gas-phase reaction LaCp3(NCMe) → LaCp3 + MeCN, NCMe: acetonitrile | ωB97M-V//PBE0-D3(BJ) (remark: not checked against measurements) | enthalpy of bond dissociation at 298 K 67.3 kJ mol⁻¹ | ΔG (298 K, 1 bar) 28 kJ mol⁻¹ | ΔG (500 K, 1 bar) -1 kJ mol⁻¹ | ΔG (700 K, 1 bar) -30 kJ mol⁻¹
gaseous CHF2CN, name: difluoroacetonitrile | ωB97M-V//ωB97X-D3(BJ) | vertical ionization energy 13.54 eV | IE_ad 13.00 eV
gaseous Fe(CO)3(PH3), name: tricarbonyl(phosphine)iron | r²SCAN-D4//ωB97X-D3(BJ) (remark: not checked against measurements; a ground state's spin is unsure) | vertical ionization energy 7.78 eV | IE_ad 7.08 eV | vertical electron affinity 1.23 eV
the aqueous equilibrium [RuO(H2O)5]²⁺ ⇌ [Ru(OH)3(H2O)3]⁺ + H⁺ | PBE0-D3(BJ)/SMD//B3LYP-D4 with no outer waters and a literature proton hydration energy (remark: the same calculation in ωB97M-V/SMD missed its lab check; the method's mean absolute error on like measurements is 4.1 log units) | negative base-10 logarithm of the acid dissociation constant at 25 °C -2.8
Te-site C in free-standing 2H-WTe₂ single layer | dielectric-dependent range-separated hybrid r²SCAN (remark: such values missed their lab check) | trap level Et − Ev (0/−) 1.23 eV | trap depth Ec − Et (0/−) 0.67 eV | Fermi-level position of the 0/-1 charge-state transition, with the vacuum level as zero -3.97 eV
the gas-phase ion-pair formation e⁻ + CoOF → CoF⁺ + O⁻ + e⁻ | PBE0-D3(BJ)//ωB97X-D3(BJ) (remark: not checked against measurements) | thermochemical threshold at 0 K 11.65 eV
alpha-aluminium oxide (R3̄c), O self-interstitial, charge +1, spin 1/2, about C1 symmetry, nucleus: Al with 6 O at 1.81 to 1.98 Å, 2.44 Å from the atom with the most spin | hybrid DFT (HSE06) | ²⁷Al quadrupolar coupling constant 3.18 MHz | asymmetry parameter of the electric-field-gradient (EFG) tensor 0.47 | local spin population from Voronoi analysis 0.002 electrons | s-orbital spin population in the atom's PAW sphere 0.001 electrons | atomic p spin population ρp (PAW sphere) 0.001 electrons | d-projected spin magnetization within the atom's PAW sphere 0.001 electrons
B/Ta co-substituted anatase TiO₂ with 1 B and 1 Ta on the Ti sublattice per 8 f.u., most favorable arrangement found, no external stress | HSE06 on r²SCAN+rVV10 geometries (remark: the same calculation in r2SCAN+rVV10 missed its lab check; these methods wrongly put other TiO2 phases below rutile) | total energy with respect to the rutile phase -37.1 meV per formula unit
pair of neutral Li and Br atoms in vacuum, unrestricted formalism, lowest electronic state obtained | scalar-relativistic r²SCAN | ⟨S^2⟩ at 0.1 Å separation 2.00 | ⟨S^2⟩ at 0.125 Å separation 0.51 | ⟨S^2⟩ at 0.15 Å separation 0.24 | ⟨S^2⟩ at 0.2 Å separation 0.00 | ⟨S^2⟩ at 0.25 Å separation 0.00 | ⟨S^2⟩ at 0.3 Å separation 0.00
H-terminated Si(111) with one H per top-layer Si atom, etch step F2(g) → F (on a further H) + F (on a further Si), with the surface's Si-H parted, which frees HF (the first reaction of F2 near the Si-H end group's bond of (*Si)3SiH), 1.15 nm² slab cell | ωB97M-V//r²SCAN+rVV10 (remark: not checked against measurements) | reaction energy ΔEr from the isolated reactants to the product -6.83 eV
bis(N,N'-diisopropylacetamidinato)magnesium adsorbed on α-cristobalite SiO2(101) with 4.9 single silanols per nm², adsorbed without dissociation, 0.61/nm² | RPBE-D3//r²SCAN+rVV10 (remark: the same calculation in r2SCAN+rVV10 missed its lab check; at best metastable, as a reacted form is lower in r2SCAN+rVV10) | electronic adsorption energy ΔE_ads, exothermic negative -1.41 eV
*MoO(OH)Br₂ → *MoO₂Br₂ + *H over Mo(321) | optB88-vdW//rev-vdW-DF2 (remark: this method puts whole depositions too far uphill) | ΔE_rxn (species adsorbed separately) -1.05 eV
amorphous Si3N4 with 4.3 NH2 and 4.3 NH per nm², reaction N-H* + Ru(acac)3 → N-Ru(acac)2* + Hacac (Ru(acac)3 = tris(acetylacetonato)ruthenium) at a full inhibitor layer of acetic acid (bound by AcOH + NH2* → C2H3O2* + NH3; 4.3 per nm²), 1.16 nm² cell, gas at 10 Pa | transition-state theory on r²SCAN+rVV10 (remark: not checked against measurements; crowded by its periodic images; from a constrained structure, not a true saddle; its edge-sharing tetrahedra may be unusually reactive; one patch of a glass that a learned potential made; the slab has a lower form; with estimated vibrations) | Arrhenius parameter Ea for the rate constant from the adsorbed state at 250 °C 3.79 eV | log10(A / s⁻¹) for the reaction from the adsorbed state at 250 °C 11.6 | log10 of the rate constant from the adsorbed state in s⁻¹ at 250 °C -24.9
cubic diamond (carbon) | DFT-PBEsol | isotropic on-site force constant of C 45.1 eV/Å²
O₃ on H-terminated 4H-SiC(0001), all top-layer Si dangling bonds capped by H, adsorbed without dissociation, 1.02/nm² | HSE06-D3//r²SCAN+rVV10 (remark: not checked against measurements; at best metastable, as a reacted form is lower in r2SCAN+rVV10) | electronic adsorption energy ΔE_ads, exothermic negative -0.14 eV
hydrogen-containing amorphous carbon (36 at.% H, cell formula C₉₆H₅₄), reaction C=C + HF → C(F)-CH of one molecule with one C=C bond, at one 1.37 Å bond picked for a low product, with the attacked C bonded to 1 H and 2 C, and the double bond's other C to 3 C at angles of 108° and 127° to the bond, at the transition state | r²SCAN+rVV10 (remark: the glass is a bond-switching model) | imaginary frequency (rest of the glass fixed) 1241 cm^-1 | distance from the attacked C to the double bond's other C 1.42 Å | C–F distance (attacked atom to the molecule's F) 2.51 Å | internuclear distance r from the transferred H to the F of the attacking molecule 1.59 Å | distance from the double bond's other C to the transferred H 1.30 Å
Si_Mo at the (112)[11̄0] symmetric tilt grain boundary in C11b MoSi₂, 0.82 nm² per antisite atom | RPBE (remark: not checked against measurements) | antisite-induced change in the ideal work of separation, per antisite atom, in the Rice-Wang model (negative if cohesion is weakened), antisite atom at the lowest-energy site on either fracture surface -1.70 eV
gas-phase reaction Pt(vtms)(CO)3 → Pt(CO)3 + SiMe3(vinyl), vtms: vinyltrimethylsilane | PBE0-D3(BJ) (remark: not checked against measurements) | enthalpy of bond dissociation at 298 K 43.7 kJ mol⁻¹ | ΔrS(298 K, 1 bar) 173 J/(mol K)
cobalt (Co) (P6₃/mmc), (0001) cleavage through a layer of interstitial H, 4.78 H atoms/nm² (1 per 4 primitive surface cells), charge-neutral supercell, cleaved between atomic layers 1.98 Å apart | r²SCAN on rescaled PBEsol geometries | segregation energy per H atom from the bulk to the relaxed fracture surface (negative for an embrittler) -0.68 eV | relative change in relaxed work of separation with respect to the pure crystal -11.8 %
aluminum nitride (AlN), N monovacancy complexed with O replacing N, most stable geometry for each charge state | DFT (r2SCAN) (remark: the pair may not be bound; not checked against measurements) | relaxation volume of the defect with charge +2, electron chemical potential at the VBM -0.4 Å3 | relaxation volume of the defect with charge +2, electron chemical potential at the CBM 13.1 Å3 | ∂E^f/∂ε_biax, (001) plane, tensile ε > 0, q = +2, EF = VBM 188 meV/% | strain derivative of the defect formation energy for uniaxial stress along [100] (tensile strain positive), charge state +2, EF at the VBM, minimum over defect orientations 60 meV/% | maximum strain derivative of the defect formation energy over orientations, uniaxial tension along [100], charge state +2, Fermi level at the VBM 76 meV/%
gaseous Ru(NH2)⁺, quintet, cation of: amidoruthenium | ωB97X-D3(BJ) | ruthenium–nitrogen distance 1.898 Å
gaseous HfCl2, name: hafnium dichloride | ωB97X-D3(BJ) | ω_1 (harmonic, 3 modes in ascending order) 24 cm^-1 | ω_2 (harmonic, 3 modes in ascending order) 369 cm^-1 | ω_3 (harmonic, 3 modes in ascending order) 389 cm^-1
calcium monosilicide (CaSi) (Cmcm), Ca_Si-V_Si pair | DFT (r2SCAN) (remark: this method missed its lab check on diffusion in compounds; uses lower magnetic states in which it wasn't relaxed) | activation energy for migration along [001] 1.76 eV | defect formation energy plus migration barrier along the c axis, stoichiometric crystal at 300 °C 5.47 eV | migration barrier along the c axis relative to the lowest metastable state on the path 0.81 eV
ruthenium metal (Ru) (P6₃/mmc), freestanding 1.88 nm (101̄0) film, 16 atomic planes, both surfaces ending in Ru 0.78 Å above the adjacent plane as cut | DFT (r2SCAN) (remark: magnetic here, unlike the bulk, perhaps spuriously; functionals differ widely on its moments) | g(EF), electronic density of states per atom at the Fermi level 0.883 states/(eV atom)
interstitial boron at the (211) twin boundary in C11b WSi₂, solute concentration at the boundary of 1 atom/0.85 nm² | DFT-PBEsol (remark: not checked against measurements) | change in ideal work of separation per segregant atom, Rice-Wang thermodynamic model, segregant at its most favourable site on either fracture surface (negative if embrittling) -1.08 eV
amorphous In-Ga mixed oxide with a molar In-to-Ga ratio of 1:1, O atom (bonded to 3 In and 1 Ga at 1.84 to 2.23 Å), quenched sample no. 3, free of defects | r²SCAN with semicore states (remark: such values missed their lab check; a learned potential made the glass) | oxygen-17 quadrupolar coupling C_Q -2.53 MHz
unsupported (001) nanosheet comprising 8 cationic layers of orthorhombic Pca21-ZrO₂, polar c axis, 2 H₂O adsorbed on each surface per 27 Å² cell, surfaces labeled by the as-cut polarization | r²SCAN+rVV10 (remark: not checked against measurements; the film left that phase as it relaxed, and what it became depends on the search) | average bond distance in metal layer 1 counting from the positively polarised surface 2.138 Å | average bond distance in metal layer 2 counting from the positively polarised surface 2.131 Å | average bond distance in metal layer 3 counting from the positively polarised surface 2.128 Å | average bond distance in metal layer 4 counting from the positively polarised surface 2.127 Å | average bond distance in metal layer 5 counting from the positively polarised surface 2.127 Å | average bond distance in metal layer 6 counting from the positively polarised surface 2.127 Å
vapor-phase elimination of atomic O from TaO(OH)₃ to give Ta(OH)₃ | r²SCAN-D4//ωB97X-D3(BJ) (remark: not checked against measurements) | bond dissociation energy (BDE) at 0 K 8.37 eV
Nb₃Bi (Pm3̄n), relaxed using the r2SCAN functional | r²SCAN + spin-orbit coupling | ballistic-limit conductance per cross-sectional area, current crossing the (001) plane 0.186 ×10¹⁵ S/m² | ballistic-limit conductance per cross-sectional area, current crossing the (110) plane 0.196 ×10¹⁵ S/m² | ballistic-limit conductance per cross-sectional area, current crossing the (111) plane 0.201 ×10¹⁵ S/m²
amorphous phase of In-Ga-Zn-O with 1:2:1 cation stoichiometry, Ga atom (with a share of the trapped electrons; neighbours O at 1.85, 1.92 and 1.97 Å; nearest metal Zn at 2.44 Å; 1.44 Å from the defect) at an O vacancy holding one H (charge -1; as H on metal; the missing O was bonded to 3 Ga; nearest metals Ga at 1.4 Å, Zn at 2.0 Å, Ga at 2.3 Å, Zn at 3.0 Å and Ga at 3.2 Å) | DFT (r2SCAN) (remark: not checked against measurements; a learned potential made the glass; metals trap two of the electrons, and in HSE06 such forms are almost never as stable as charge +1; without the cell's charged background, about 0.2 eV higher per unit of positive charge; with the core hole its sign may differ) | Ga 1s binding energy shift in the initial-state approximation, relative to the Ga mean in the pristine film -0.15 eV | initial-state Ga 1s core-level binding energy shift relative to the same atom in the defect-free structure -0.05 eV
*CH₂C → *CHC + *H over Rh(111) | harmonic transition-state theory on optB88-vdW//rev-vdW-DF2 (remark: the same calculation in rev-vdW-DF2 missed its lab check on barriers) | log₁₀ of the forward rate constant kf (s⁻¹) at 200 °C 0.8 | log₁₀ of the forward rate constant kf (s⁻¹) at 300 °C 3.0 | log₁₀ of the forward rate constant kf (s⁻¹) at 400 °C 4.6 | 300 °C reverse rate constant per site at unit coverages, log10(k/s⁻¹) 5.7
polar orthorhombic (Pca21) HfO2 with Mg on 3.12% of the cation sites and compensating vacancies on 1.56% of the O sites, (111) film at -1% biaxial strain, one quasi-random Hf31MgO63 cell, uniform polarization reversal with oxygen crossing the cation planes, through Pbcm | HSE06 on r²SCAN+rVV10 geometries | theoretical energy gap (at the transition state) 5.1 eV